Computed values

Calculations on the reaction O-H* + Hf(OiPr)4 → O-Hf(OiPr)3* + iPrOH (Hf(OiPr)4 = tetraisopropoxohafnium) at a full inhibitor layer of aniline (bound by aniline + OH* → C6H6N* + H2O; 4.2 per nm²), less one molecule per cell, on amorphous HfO2 with 6.7 OH per nm² (1.19 nm² cell, gas at 10 Pa) with transition-state theory on r²SCAN+rVV10 (remark: not checked against measurements; crowded by its periodic images; from a constrained structure, not a true saddle; one patch of a glass that a learned potential made; the true top may be higher; with estimated vibrations) yield a log10 of the forward prefactor in s⁻¹ at 250 °C, with the adsorbed state as the initial state of 9.1 and a log k (base 10, k in s⁻¹) for the surface reaction from the adsorbed state at 250 °C of 0.0.